Relaxed structures from a DFT study of Co(acac)3 adsorbed on Co/Si-terminated CoSi(100) precovered with 14.1 Si per nm²

They can include metastable forms and reference structures, such as a clean host or a free molecule. Learned potentials proposed many of the starting structures, and made any amorphous part.

A slab (C15Co65H21O6Si86, net moment 0.1 μB), relaxed in rev-vdW-DF2 with the first 64 atoms held:
193
Lattice="12.4992 0 0 0 12.4992 0 0 0 32.5" pbc="T T F"
Co 0 2.219 6
Co 6.25 2.219 6
Co 3.125 5.344 6
Co 9.374 5.344 6
Co 0 8.469 6
Co 6.25 8.469 6
Co 3.125 11.594 6
Co 9.374 11.594 6
Si 0.983 0 6.055
Si 7.232 0 6.055
Si 4.107 3.125 6.055
Si 10.357 3.125 6.055
Si 0.983 6.25 6.055
Si 7.232 6.25 6.055
Si 4.107 9.374 6.055
Si 10.357 9.374 6.055
Si 4.687 0.58 6.874
Si 10.937 0.58 6.874
Co 2.468 1.562 6.929
Co 8.718 1.562 6.929
Si 1.562 3.704 6.874
Si 7.812 3.704 6.874
Co 5.593 4.687 6.929
Co 11.842 4.687 6.929
Si 4.687 6.829 6.874
Si 10.937 6.829 6.874
Co 2.468 7.812 6.929
Co 8.718 7.812 6.929
Si 1.562 9.954 6.874
Si 7.812 9.954 6.874
Co 5.593 10.937 6.929
Co 11.842 10.937 6.929
Co 4.687 2.468 8.21
Co 10.937 2.468 8.21
Co 1.562 5.593 8.21
Co 7.812 5.593 8.21
Co 4.687 8.718 8.21
Co 10.937 8.718 8.21
Co 1.562 11.842 8.21
Co 7.812 11.842 8.21
Si 0.58 1.562 8.264
Si 6.829 1.562 8.264
Si 3.704 4.687 8.264
Si 9.954 4.687 8.264
Si 0.58 7.812 8.264
Si 6.829 7.812 8.264
Si 3.704 10.937 8.264
Si 9.954 10.937 8.264
Co 5.344 0 9.139
Co 11.594 0 9.139
Si 3.125 0.983 9.084
Si 9.374 0.983 9.084
Co 2.219 3.125 9.139
Co 8.469 3.125 9.139
Si 0 4.107 9.084
Si 6.25 4.107 9.084
Co 5.344 6.25 9.139
Co 11.594 6.25 9.139
Si 3.125 7.232 9.084
Si 9.374 7.232 9.084
Co 2.219 9.374 9.139
Co 8.469 9.374 9.139
Si 0 10.357 9.084
Si 6.25 10.357 9.084
Co 0.028 2.216 10.414
Co 6.253 2.211 10.416
Co 3.111 5.337 10.433
Co 9.39 5.362 10.441
Co 0.008 8.465 10.432
Co 6.26 8.466 10.441
Co 3.113 11.577 10.431
Co 9.386 11.586 10.443
Si 4.108 3.116 10.466
Si 10.375 3.153 10.461
Si 0.966 6.242 10.506
Si 7.247 6.26 10.489
Si 4.107 9.362 10.471
Si 10.362 9.402 10.499
Si 0.967 12.486 10.494
Si 7.251 12.49 10.48
Si 4.696 0.561 11.267
Si 10.952 0.564 11.295
Co 2.474 1.551 11.331
Co 8.735 1.565 11.305
Si 1.561 3.689 11.299
Si 7.835 3.739 11.255
Co 5.602 4.69 11.325
Si 4.696 6.817 11.275
Si 10.96 6.831 11.302
Co 8.713 7.858 11.349
Si 1.547 9.935 11.303
Si 7.833 9.994 11.311
Co 5.597 10.935 11.335
Co 11.848 4.704 11.382
Co 2.453 7.808 11.353
Co 11.837 10.937 11.401
Co 10.968 2.474 12.538
Co 4.716 2.383 12.618
Si 3.688 4.669 12.644
Co 4.7 8.636 12.634
Co 10.942 8.704 12.625
Si 0.59 1.619 12.725
Si 6.852 1.552 12.665
Co 1.518 5.508 12.706
Co 7.856 5.628 12.705
Si 6.84 7.827 12.736
Si 3.684 10.905 12.654
Co 1.535 11.765 12.675
Co 7.838 11.881 12.706
Si 10.017 4.67 12.846
Si 0.571 7.879 12.776
Si 9.981 10.935 12.927
Si 3.073 0.819 13.42
Co 8.442 3.101 13.425
Si 6.315 3.957 13.396
Si 3.051 7.07 13.433
Si 9.413 7.193 13.419
Si 6.279 10.252 13.447
Si 9.436 0.969 13.454
Co 11.622 0.059 13.602
Co 2.338 3.046 13.583
Si 12.47 3.916 13.648
Co 2.301 9.309 13.63
Co 5.308 6.169 13.687
Co 11.59 6.27 13.712
Co 8.37 9.411 13.709
Si 12.429 10.258 13.655
Co 5.317 12.426 13.674
Si 1.094 6.154 14.934
Si 1.047 12.431 14.898
Si 7.215 0.122 14.982
Si 4.764 1.727 14.989
Si 4.305 4.167 14.974
Si 7.194 6.192 14.978
Si 4.702 7.991 14.992
Si 4.262 10.446 15.011
Si 8.556 4.306 15.312
Si 10.934 1.122 15.536
Si 10.882 7.528 15.539
Si 8.621 1.951 15.574
Si 8.516 8.049 15.564
Si 8.381 10.702 15.647
Si 2.467 1.662 15.727
Si 1.758 3.921 15.653
Si 10.737 5.187 15.703
Si 1.721 10.214 15.702
Si 2.426 7.943 15.757
Si 12 3.255 16.03
Si 11.906 9.675 15.971
Si 10.471 11.508 16.482
O 7.939 10.089 17.27
H 6.72 2.68 17.361
H 5.998 8.295 17.394
C 8.163 8.616 17.413
H 6.973 6.889 17.917
H 0.033 0.288 18.003
H 9.956 7.428 17.974
C 6.888 7.986 17.969
O 7.506 0.332 18.124
H 5.087 2.558 18.11
C 6.142 2.27 18.202
C 6.314 0.781 18.314
C 9.353 8.294 18.252
O 10.018 11.657 18.305
H 0.14 11.099 18.524
H 4.226 0.45 18.644
H 3.921 9.655 18.595
C 5.213 12.49 18.673
Co 8.102 11.201 18.902
C 12.333 12.108 18.852
H 6.752 8.28 19.019
H 6.552 2.724 19.121
C 5.316 11.176 19.146
C 10.884 12.12 19.219
C 4.074 10.37 19.422
O 6.413 10.565 19.403
C 9.6 8.877 19.46
H 3.184 11.009 19.485
H 0.451 12.421 19.702
H 11.238 7.533 19.915
O 8.921 9.88 19.968
C 10.725 8.403 20.346
H 4.193 9.791 20.348
C 10.494 0.098 20.448
H 11.456 9.214 20.499
O 8.127 12.225 20.503
C 9.187 0.19 21.006
H 11.299 0.474 21.079
H 10.327 8.136 21.337
C 9.039 0.896 22.329
H 9.406 1.93 22.255
H 7.989 0.896 22.639
H 9.645 0.387 23.094

A slab (C15Co65H21O6Si86, net moment 2.8 μB), relaxed in rev-vdW-DF2 with the first 64 atoms held:
193
Lattice="12.4992 0 0 0 12.4992 0 0 0 32.5" pbc="T T F"
Co 0 2.219 6
Co 6.25 2.219 6
Co 3.125 5.344 6
Co 9.374 5.344 6
Co 0 8.469 6
Co 6.25 8.469 6
Co 3.125 11.594 6
Co 9.374 11.594 6
Si 0.983 0 6.055
Si 7.232 0 6.055
Si 4.107 3.125 6.055
Si 10.357 3.125 6.055
Si 0.983 6.25 6.055
Si 7.232 6.25 6.055
Si 4.107 9.374 6.055
Si 10.357 9.374 6.055
Si 4.687 0.58 6.874
Si 10.937 0.58 6.874
Co 2.468 1.562 6.929
Co 8.718 1.562 6.929
Si 1.562 3.704 6.874
Si 7.812 3.704 6.874
Co 5.593 4.687 6.929
Co 11.842 4.687 6.929
Si 4.687 6.829 6.874
Si 10.937 6.829 6.874
Co 2.468 7.812 6.929
Co 8.718 7.812 6.929
Si 1.562 9.954 6.874
Si 7.812 9.954 6.874
Co 5.593 10.937 6.929
Co 11.842 10.937 6.929
Co 4.687 2.468 8.21
Co 10.937 2.468 8.21
Co 1.562 5.593 8.21
Co 7.812 5.593 8.21
Co 4.687 8.718 8.21
Co 10.937 8.718 8.21
Co 1.562 11.842 8.21
Co 7.812 11.842 8.21
Si 0.58 1.562 8.264
Si 6.829 1.562 8.264
Si 3.704 4.687 8.264
Si 9.954 4.687 8.264
Si 0.58 7.812 8.264
Si 6.829 7.812 8.264
Si 3.704 10.937 8.264
Si 9.954 10.937 8.264
Co 5.344 0 9.139
Co 11.594 0 9.139
Si 3.125 0.983 9.084
Si 9.374 0.983 9.084
Co 2.219 3.125 9.139
Co 8.469 3.125 9.139
Si 0 4.107 9.084
Si 6.25 4.107 9.084
Co 5.344 6.25 9.139
Co 11.594 6.25 9.139
Si 3.125 7.232 9.084
Si 9.374 7.232 9.084
Co 2.219 9.374 9.139
Co 8.469 9.374 9.139
Si 0 10.357 9.084
Si 6.25 10.357 9.084
Co 0.018 2.22 10.428
Co 6.257 2.213 10.427
Co 3.101 5.332 10.435
Co 9.39 5.342 10.445
Co 0.007 8.456 10.423
Co 6.242 8.457 10.431
Co 3.123 11.589 10.418
Co 9.382 11.591 10.439
Si 0.973 0.008 10.474
Si 4.107 3.118 10.473
Si 10.373 3.147 10.493
Si 0.957 6.233 10.512
Si 7.25 6.244 10.491
Si 4.104 9.365 10.47
Si 10.365 9.388 10.482
Si 7.253 12.496 10.489
Si 4.7 0.574 11.269
Si 10.947 0.571 11.298
Co 2.473 1.56 11.335
Co 8.736 1.572 11.332
Si 1.556 3.69 11.31
Si 7.835 3.743 11.271
Co 5.598 4.697 11.329
Si 4.68 6.825 11.28
Si 10.943 6.818 11.32
Co 2.455 7.801 11.326
Co 8.728 7.826 11.328
Si 1.546 9.951 11.274
Si 7.824 9.991 11.269
Co 5.608 10.942 11.323
Co 11.84 4.693 11.427
Co 11.837 10.955 11.37
Co 4.712 2.396 12.635
Co 10.971 2.425 12.608
Si 3.679 4.682 12.647
Co 10.954 8.713 12.617
Si 3.688 10.937 12.629
Co 1.549 11.822 12.633
Si 6.845 1.558 12.689
Co 1.512 5.514 12.734
Co 7.86 5.632 12.734
Si 6.821 7.81 12.685
Co 4.671 8.655 12.659
Co 7.866 11.88 12.744
Si 0.593 1.585 12.76
Si 0.569 7.832 12.761
Si 10.002 10.921 12.842
Si 10.01 4.688 12.89
Si 3.087 0.828 13.43
Si 6.304 3.98 13.406
Si 3.029 7.104 13.435
Si 6.29 10.234 13.415
Si 9.399 0.989 13.496
Co 8.415 3.117 13.477
Si 9.378 7.257 13.498
Co 2.238 9.339 13.495
Co 8.395 9.368 13.475
Si 0.016 10.224 13.508
Co 2.327 3.04 13.594
Si 12.491 3.917 13.66
Co 5.312 6.186 13.683
Co 5.333 12.44 13.68
Co 11.576 6.302 13.753
Co 11.618 12.462 13.755
Si 1.16 12.331 14.917
Si 7.21 0.102 15.01
Si 4.742 1.708 15.031
Si 4.327 4.151 14.953
Si 1.094 6.219 14.97
Si 7.195 6.348 14.992
Si 4.694 7.957 15.022
Si 4.293 10.405 14.951
Si 8.483 4.388 15.32
Si 8.504 10.649 15.309
Si 10.882 1.25 15.601
Si 8.562 1.985 15.643
Si 10.832 7.533 15.614
Si 1.661 10.019 15.617
Si 2.437 1.676 15.733
Si 1.796 3.969 15.654
Si 10.688 5.209 15.696
Si 8.51 8.247 15.655
Si 10.742 11.403 15.694
Si 12.023 3.33 16.026
Si 2.504 7.832 16.015
Si 11.981 9.515 16.371
H 4.855 5.688 17.366
O 2.809 7.32 17.701
O 12.002 9.333 18.12
C 4.065 7.505 18.18
H 9.73 10.779 18.233
H 3.684 12.006 18.156
C 4.874 6.266 18.307
H 5.328 11.287 18.265
C 4.514 8.761 18.506
H 5.912 6.479 18.593
C 3.679 9.919 18.627
H 5.58 8.884 18.71
C 4.315 11.282 18.691
O 0.216 6.735 18.82
C 10.864 9.039 18.795
O 2.416 9.866 18.767
H 11.586 4.496 18.903
H 9.904 5.136 18.98
C 11.475 6.633 19.045
H 4.402 5.63 19.076
C 9.996 10.2 19.134
C 10.579 7.751 19.157
C 10.934 5.261 19.344
Co 1.358 8.29 19.323
H 9.602 7.56 19.604
H 9.078 9.884 19.645
H 4.369 11.609 19.744
H 10.572 10.876 19.789
H 10.928 5.118 20.44
O 2.521 7.266 20.528
O 0.387 9.179 20.775
C 2.435 7.285 21.804
C 0.59 8.965 22.02
H 3.228 5.334 22.192
H 4.429 6.633 22.243
C 3.397 6.369 22.523
C 1.54 8.074 22.551
H 11.151 9.523 22.744
H 12.344 10.83 22.765
C 12.206 9.755 22.956
H 3.295 6.421 23.613
H 1.591 7.99 23.636
H 12.415 9.546 24.012

A slab (C15Co65H21O6Si86, net moment 1 μB), relaxed in rev-vdW-DF2 with the first 64 atoms held:
193
Lattice="12.4992 0 0 0 12.4992 0 0 0 32.5" pbc="T T F"
Co 0 2.219 6
Co 6.25 2.219 6
Co 3.125 5.344 6
Co 9.374 5.344 6
Co 0 8.469 6
Co 6.25 8.469 6
Co 3.125 11.594 6
Co 9.374 11.594 6
Si 0.983 0 6.055
Si 7.232 0 6.055
Si 4.107 3.125 6.055
Si 10.357 3.125 6.055
Si 0.983 6.25 6.055
Si 7.232 6.25 6.055
Si 4.107 9.374 6.055
Si 10.357 9.374 6.055
Si 4.687 0.58 6.874
Si 10.937 0.58 6.874
Co 2.468 1.562 6.929
Co 8.718 1.562 6.929
Si 1.562 3.704 6.874
Si 7.812 3.704 6.874
Co 5.593 4.687 6.929
Co 11.842 4.687 6.929
Si 4.687 6.829 6.874
Si 10.937 6.829 6.874
Co 2.468 7.812 6.929
Co 8.718 7.812 6.929
Si 1.562 9.954 6.874
Si 7.812 9.954 6.874
Co 5.593 10.937 6.929
Co 11.842 10.937 6.929
Co 4.687 2.468 8.21
Co 10.937 2.468 8.21
Co 1.562 5.593 8.21
Co 7.812 5.593 8.21
Co 4.687 8.718 8.21
Co 10.937 8.718 8.21
Co 1.562 11.842 8.21
Co 7.812 11.842 8.21
Si 0.58 1.562 8.264
Si 6.829 1.562 8.264
Si 3.704 4.687 8.264
Si 9.954 4.687 8.264
Si 0.58 7.812 8.264
Si 6.829 7.812 8.264
Si 3.704 10.937 8.264
Si 9.954 10.937 8.264
Co 5.344 0 9.139
Co 11.594 0 9.139
Si 3.125 0.983 9.084
Si 9.374 0.983 9.084
Co 2.219 3.125 9.139
Co 8.469 3.125 9.139
Si 0 4.107 9.084
Si 6.25 4.107 9.084
Co 5.344 6.25 9.139
Co 11.594 6.25 9.139
Si 3.125 7.232 9.084
Si 9.374 7.232 9.084
Co 2.219 9.374 9.139
Co 8.469 9.374 9.139
Si 0 10.357 9.084
Si 6.25 10.357 9.084
Co 0.023 2.219 10.418
Co 6.257 2.212 10.421
Co 3.109 5.34 10.431
Co 9.388 5.349 10.439
Co 0.006 8.458 10.427
Co 6.244 8.46 10.432
Co 3.122 11.581 10.426
Co 9.386 11.591 10.443
Si 0.976 -0.001 10.478
Si 4.11 3.119 10.467
Si 10.371 3.153 10.473
Si 0.96 6.242 10.508
Si 7.249 6.248 10.491
Si 4.101 9.364 10.479
Si 10.364 9.393 10.491
Si 7.253 12.491 10.489
Si 4.7 0.571 11.269
Si 10.952 0.573 11.296
Co 2.477 1.561 11.326
Co 8.733 1.564 11.323
Si 1.558 3.693 11.297
Si 7.837 3.738 11.268
Co 5.602 4.693 11.326
Si 4.687 6.825 11.279
Si 10.942 6.825 11.317
Co 8.724 7.832 11.336
Si 1.544 9.938 11.297
Si 7.829 9.992 11.28
Co 5.603 10.938 11.326
Co 11.838 4.705 11.401
Co 2.449 7.806 11.356
Co 11.844 10.949 11.366
Co 4.716 2.404 12.625
Co 10.966 2.467 12.56
Si 3.684 4.672 12.642
Co 10.95 8.712 12.626
Co 1.551 11.798 12.636
Si 0.59 1.607 12.728
Si 6.853 1.557 12.681
Co 1.519 5.512 12.705
Co 7.853 5.625 12.724
Si 6.825 7.814 12.694
Co 4.677 8.648 12.666
Si 3.686 10.919 12.662
Co 7.87 11.881 12.739
Si 0.558 7.85 12.775
Si 10.002 4.69 12.868
Si 10.016 10.931 12.894
Si 3.085 0.825 13.415
Si 6.307 3.97 13.407
Si 3.059 7.079 13.448
Si 6.284 10.236 13.421
Si 9.454 0.975 13.479
Co 8.431 3.106 13.467
Si 9.371 7.251 13.499
Co 8.405 9.383 13.505
Co 11.63 0.021 13.631
Co 2.326 3.046 13.583
Si 12.481 3.919 13.631
Co 2.243 9.316 13.602
Si 12.453 10.27 13.561
Co 5.331 12.45 13.64
Co 5.313 6.169 13.678
Co 11.56 6.281 13.75
Si 1.082 6.163 14.928
Si 1.048 12.414 14.896
Si 7.178 0.108 14.992
Si 4.762 1.707 15.014
Si 4.307 4.151 14.965
Si 7.197 6.303 14.989
Si 4.337 10.399 14.99
Si 4.771 7.926 15.07
Si 8.503 4.355 15.328
Si 8.439 10.628 15.36
Si 10.892 1 15.61
Si 8.595 1.955 15.582
Si 10.798 7.505 15.607
Si 1.484 10.157 15.605
Si 2.449 1.666 15.711
Si 1.729 3.918 15.657
Si 10.701 5.176 15.734
Si 2.429 7.962 15.711
Si 8.48 8.212 15.65
Si 11.954 3.213 15.948
Si 11.898 9.47 16.448
Si 10.404 11.338 16.565
H 8.246 0.738 17.731
H 0.923 6.667 18.037
O 12.11 8.947 18.137
H 2.137 0.281 18.302
O 9.838 11.185 18.295
H 6.756 7.727 18.52
C 7.972 0.177 18.64
C 8.511 11.298 18.637
C 0.833 8.719 18.674
H 6.881 0.187 18.756
C 1.156 7.287 18.916
C 1.62 9.784 19.037
C 7.799 10.197 19.004
H 6.718 10.302 19.117
H 8.139 6.794 19.194
H 2.208 7.15 19.197
C 1.128 11.122 19.182
C 7.518 7.691 19.312
C 8.384 8.918 19.293
H 2.659 9.591 19.307
O 12.393 11.425 19.258
C 2.105 12.259 19.278
H 8.439 0.709 19.488
H 3.122 11.914 19.505
O 9.595 8.793 19.636
Co 10.909 10.191 19.615
H 0.513 6.934 19.742
H 1.77 0.492 20.025
H 6.998 7.626 20.283
O 11.865 9.22 20.877
O 10.128 11.48 20.925
C 11.97 9.527 22.12
C 10.481 11.524 22.144
H 1.357 8.564 22.449
H 10.175 1.112 22.511
H 12.447 7.564 22.836
C 11.364 10.612 22.762
H 8.788 0.09 22.917
C 0.353 8.584 22.9
C 9.886 0.149 22.959
H 11.574 10.747 23.822
H 10.208 0.127 24.007
H 0.436 8.874 23.954

A slab (C15Co65H21O6Si86, net moment 2.9 μB), relaxed in rev-vdW-DF2 with the first 64 atoms held:
193
Lattice="12.4992 0 0 0 12.4992 0 0 0 32.5" pbc="T T F"
Co 0 2.219 6
Co 6.25 2.219 6
Co 3.125 5.344 6
Co 9.374 5.344 6
Co 0 8.469 6
Co 6.25 8.469 6
Co 3.125 11.594 6
Co 9.374 11.594 6
Si 0.983 0 6.055
Si 7.232 0 6.055
Si 4.107 3.125 6.055
Si 10.357 3.125 6.055
Si 0.983 6.25 6.055
Si 7.232 6.25 6.055
Si 4.107 9.374 6.055
Si 10.357 9.374 6.055
Si 4.687 0.58 6.874
Si 10.937 0.58 6.874
Co 2.468 1.562 6.929
Co 8.718 1.562 6.929
Si 1.562 3.704 6.874
Si 7.812 3.704 6.874
Co 5.593 4.687 6.929
Co 11.842 4.687 6.929
Si 4.687 6.829 6.874
Si 10.937 6.829 6.874
Co 2.468 7.812 6.929
Co 8.718 7.812 6.929
Si 1.562 9.954 6.874
Si 7.812 9.954 6.874
Co 5.593 10.937 6.929
Co 11.842 10.937 6.929
Co 4.687 2.468 8.21
Co 10.937 2.468 8.21
Co 1.562 5.593 8.21
Co 7.812 5.593 8.21
Co 4.687 8.718 8.21
Co 10.937 8.718 8.21
Co 1.562 11.842 8.21
Co 7.812 11.842 8.21
Si 0.58 1.562 8.264
Si 6.829 1.562 8.264
Si 3.704 4.687 8.264
Si 9.954 4.687 8.264
Si 0.58 7.812 8.264
Si 6.829 7.812 8.264
Si 3.704 10.937 8.264
Si 9.954 10.937 8.264
Co 5.344 0 9.139
Co 11.594 0 9.139
Si 3.125 0.983 9.084
Si 9.374 0.983 9.084
Co 2.219 3.125 9.139
Co 8.469 3.125 9.139
Si 0 4.107 9.084
Si 6.25 4.107 9.084
Co 5.344 6.25 9.139
Co 11.594 6.25 9.139
Si 3.125 7.232 9.084
Si 9.374 7.232 9.084
Co 2.219 9.374 9.139
Co 8.469 9.374 9.139
Si 0 10.357 9.084
Si 6.25 10.357 9.084
Co 0.023 2.22 10.416
Co 6.258 2.213 10.422
Co 3.108 5.34 10.431
Co 9.388 5.35 10.439
Co 0.007 8.457 10.426
Co 6.243 8.459 10.433
Co 3.123 11.581 10.427
Co 9.386 11.591 10.442
Si 0.977 -0.001 10.476
Si 4.111 3.119 10.467
Si 10.371 3.154 10.473
Si 0.96 6.243 10.509
Si 7.248 6.247 10.491
Si 4.101 9.363 10.481
Si 10.364 9.393 10.488
Si 7.253 12.491 10.49
Si 4.702 0.571 11.269
Si 10.952 0.575 11.293
Co 2.478 1.561 11.324
Co 8.732 1.563 11.325
Si 1.558 3.694 11.297
Si 7.838 3.736 11.269
Co 5.601 4.693 11.327
Si 4.686 6.826 11.281
Si 10.941 6.824 11.317
Co 8.723 7.83 11.335
Si 1.544 9.936 11.299
Si 7.828 9.992 11.279
Co 5.603 10.938 11.328
Co 11.837 4.707 11.402
Co 2.449 7.806 11.358
Co 11.845 10.949 11.36
Co 4.717 2.405 12.625
Co 10.966 2.471 12.558
Si 3.682 4.674 12.641
Co 10.949 8.713 12.62
Co 1.553 11.798 12.633
Si 0.591 1.611 12.723
Si 6.853 1.555 12.686
Co 1.517 5.513 12.707
Co 7.853 5.622 12.722
Si 6.825 7.812 12.695
Co 4.676 8.648 12.671
Si 3.686 10.918 12.666
Co 7.872 11.88 12.739
Si 0.556 7.85 12.778
Si 10.002 4.69 12.873
Si 10.016 10.932 12.887
Si 3.087 0.824 13.411
Si 6.308 3.968 13.408
Si 6.286 10.236 13.422
Si 9.457 0.974 13.482
Co 8.431 3.102 13.471
Si 3.056 7.08 13.454
Si 9.376 7.248 13.498
Co 8.409 9.38 13.497
Co 11.635 0.024 13.61
Co 2.324 3.046 13.58
Si 12.481 3.92 13.63
Co 2.24 9.315 13.609
Si 12.447 10.273 13.558
Co 5.336 12.451 13.64
Co 5.312 6.166 13.678
Co 11.557 6.286 13.762
Si 1.081 6.166 14.933
Si 1.042 12.406 14.892
Si 7.181 0.101 14.999
Si 4.76 1.703 15.015
Si 4.302 4.145 14.963
Si 7.196 6.293 14.987
Si 4.344 10.393 14.993
Si 4.771 7.919 15.076
Si 8.503 4.344 15.334
Si 8.451 10.623 15.353
Si 10.904 0.974 15.604
Si 8.605 1.941 15.595
Si 10.784 7.497 15.639
Si 8.47 8.209 15.633
Si 1.436 10.147 15.601
Si 2.443 1.665 15.7
Si 1.724 3.917 15.655
Si 10.698 5.169 15.737
Si 2.427 7.965 15.721
Si 11.949 3.202 15.939
Si 11.885 9.453 16.517
Si 10.382 11.339 16.603
H 8.09 0.904 17.932
H 2.173 0.251 18.134
H 1.044 6.639 18.17
O 12.192 8.874 18.171
O 9.774 11.357 18.261
H 6.568 7.893 18.466
C 8.476 11.414 18.65
C 0.913 8.708 18.723
C 7.922 0.28 18.827
H 8.004 6.861 18.807
C 7.781 10.268 18.919
C 1.27 7.296 19.023
C 8.368 8.961 19.029
C 1.684 9.801 19.038
H 6.85 0.259 19.062
C 7.456 7.765 19.101
H 6.71 10.356 19.108
C 1.174 11.137 19.096
O 12.43 11.407 19.138
C 2.128 12.293 19.142
O 9.608 8.765 19.176
H 2.325 7.194 19.306
H 2.724 9.635 19.322
H 3.146 11.984 19.412
H 8.472 0.759 19.655
Co 10.988 10.126 19.723
H 1.76 0.568 19.828
H 0.637 6.971 19.868
H 7.117 7.637 20.144
O 10.086 11.281 21.024
O 11.856 9.018 21.084
C 11.744 9.199 22.346
C 10.217 11.183 22.294
H 9.806 0.721 22.809
H 8.391 12.158 22.849
H 1.075 8.255 22.936
H 12.157 7.197 22.986
C 10.988 10.214 22.961
C 9.462 12.215 23.097
C 0.008 8.217 23.203
H 10.997 10.249 24.05
H 9.59 12.086 24.178
H 12.395 8.416 24.275

A slab (Co64Si86), relaxed in rev-vdW-DF2 with the first 64 atoms held:
150
Lattice="12.4992 0 0 0 12.4992 0 0 0 32.5" pbc="T T F"
Co 0 2.219 6
Co 6.25 2.219 6
Co 3.125 5.344 6
Co 9.374 5.344 6
Co 0 8.469 6
Co 6.25 8.469 6
Co 3.125 11.594 6
Co 9.374 11.594 6
Si 0.983 0 6.055
Si 7.232 0 6.055
Si 4.107 3.125 6.055
Si 10.357 3.125 6.055
Si 0.983 6.25 6.055
Si 7.232 6.25 6.055
Si 4.107 9.374 6.055
Si 10.357 9.374 6.055
Si 4.687 0.58 6.874
Si 10.937 0.58 6.874
Co 2.468 1.562 6.929
Co 8.718 1.562 6.929
Si 1.562 3.704 6.874
Si 7.812 3.704 6.874
Co 5.593 4.687 6.929
Co 11.842 4.687 6.929
Si 4.687 6.829 6.874
Si 10.937 6.829 6.874
Co 2.468 7.812 6.929
Co 8.718 7.812 6.929
Si 1.562 9.954 6.874
Si 7.812 9.954 6.874
Co 5.593 10.937 6.929
Co 11.842 10.937 6.929
Co 4.687 2.468 8.21
Co 10.937 2.468 8.21
Co 1.562 5.593 8.21
Co 7.812 5.593 8.21
Co 4.687 8.718 8.21
Co 10.937 8.718 8.21
Co 1.562 11.842 8.21
Co 7.812 11.842 8.21
Si 0.58 1.562 8.264
Si 6.829 1.562 8.264
Si 3.704 4.687 8.264
Si 9.954 4.687 8.264
Si 0.58 7.812 8.264
Si 6.829 7.812 8.264
Si 3.704 10.937 8.264
Si 9.954 10.937 8.264
Co 5.344 0 9.139
Co 11.594 0 9.139
Si 3.125 0.983 9.084
Si 9.374 0.983 9.084
Co 2.219 3.125 9.139
Co 8.469 3.125 9.139
Si 0 4.107 9.084
Si 6.25 4.107 9.084
Co 5.344 6.25 9.139
Co 11.594 6.25 9.139
Si 3.125 7.232 9.084
Si 9.374 7.232 9.084
Co 2.219 9.374 9.139
Co 8.469 9.374 9.139
Si 0 10.357 9.084
Si 6.25 10.357 9.084
Co 0.018 2.215 10.425
Co 6.253 2.214 10.42
Co 3.107 5.332 10.431
Co 9.388 5.347 10.442
Co 0.018 8.464 10.425
Co 6.253 8.464 10.421
Co 3.108 11.581 10.431
Co 9.388 11.597 10.443
Si 7.252 -0.001 10.486
Si 4.105 3.116 10.466
Si 10.371 3.15 10.481
Si 0.961 6.237 10.506
Si 7.252 6.249 10.486
Si 4.105 9.366 10.466
Si 10.371 9.399 10.481
Si 0.962 12.487 10.506
Si 4.69 0.568 11.266
Si 10.945 0.572 11.313
Co 2.461 1.551 11.341
Co 8.726 1.581 11.322
Si 1.554 3.687 11.303
Si 7.83 3.748 11.268
Co 5.601 4.697 11.323
Si 4.689 6.817 11.266
Si 10.945 6.821 11.312
Co 2.461 7.8 11.341
Co 8.725 7.83 11.321
Si 1.554 9.936 11.303
Si 7.829 9.998 11.268
Co 5.601 10.946 11.323
Co 11.838 4.699 11.409
Co 11.838 10.949 11.409
Co 4.704 2.387 12.617
Co 10.958 2.459 12.584
Si 3.688 4.67 12.641
Co 4.704 8.635 12.617
Co 10.958 8.707 12.583
Si 3.689 10.92 12.642
Si 6.837 1.564 12.681
Co 1.52 5.512 12.707
Co 7.85 5.645 12.731
Si 6.838 7.814 12.681
Co 1.522 11.762 12.706
Co 7.849 11.894 12.731
Si 0.578 1.605 12.759
Si 0.578 7.854 12.758
Si 10.002 4.698 12.875
Si 10.001 10.948 12.874
Si 3.066 0.823 13.431
Si 6.289 3.985 13.406
Si 3.066 7.072 13.431
Si 6.288 10.234 13.407
Si 9.386 1.018 13.491
Co 8.401 3.135 13.471
Si 9.386 7.268 13.491
Co 8.401 9.386 13.471
Co 2.335 3.05 13.587
Co 2.334 9.3 13.587
Si 12.477 10.183 13.647
Co 11.568 0.052 13.743
Si 12.475 3.933 13.652
Co 5.311 6.19 13.702
Co 11.569 6.301 13.743
Co 5.312 12.441 13.7
Si 1.089 6.197 14.926
Si 1.088 12.446 14.925
Si 7.205 0.11 15.003
Si 4.731 1.766 14.996
Si 4.316 4.215 14.987
Si 7.206 6.361 15.002
Si 4.73 8.017 14.996
Si 4.316 10.466 14.988
Si 8.49 4.407 15.318
Si 8.491 10.657 15.318
Si 10.84 1.308 15.623
Si 8.529 2.012 15.637
Si 1.786 3.974 15.641
Si 10.838 7.554 15.625
Si 8.529 8.263 15.636
Si 1.788 10.225 15.641
Si 2.452 1.704 15.748
Si 10.693 5.233 15.714
Si 2.452 7.955 15.749
Si 10.692 11.486 15.716
Si 12.019 3.355 16.038
Si 12.018 9.604 16.024
